DFT results

When cleavage fracture on (0001) planes in Bi2Se3 (space group R-3m) (Bi2Te3 structure type) is calculated with r2SCAN+rVV10 (remark: this method missed its lab check; leaves out plastic flow and lattice trapping), the mode I critical stress intensity factor from the Griffith criterion, minimized over crack-front directions is 0.104 MPa m^0.5 and the maximum Griffith mode-I fracture toughness over crack-front directions is 0.106 MPa m^0.5.

When cleavage fracture on (01-12) planes in Sc (space group P6_3/mmc) is calculated with r²SCAN (remark: this method missed its lab check; a lower, probably false magnetic state was set aside; leaves out plastic flow and lattice trapping), the mode I critical stress intensity factor from the Griffith criterion, minimized over crack-front directions is 0.439 MPa m^0.5 and the maximum Griffith mode-I fracture toughness over crack-front directions is 0.455 MPa m^0.5.

We ran r²SCAN on cleavage on the (111) plane of BeTe (space group F-43m) (remark: this method missed its lab check; may depend on the slab's thickness; leaves out plastic flow and lattice trapping) and found that its mode I critical stress intensity factor from the Griffith criterion, minimized over crack-front directions is 0.371 MPa m^0.5 and its maximum Griffith mode-I fracture toughness over crack-front directions is 0.373 MPa m^0.5.